Calculated properties

Formula, Symmetry, Case, Theory, Remark, net μ_spin per cell [Bohr magnetons], Largest local spin magnetic moment μ_spin [Bohr magnetons], Maximum magnitude of the site-projected orbital moment [Bohr magnetons]
MgCe2Cu2, P4/mbm, "Ag substituting for Mg, 1 in 6", PBEsol+SOC, doubtful, 2.257, 0.182, 0.141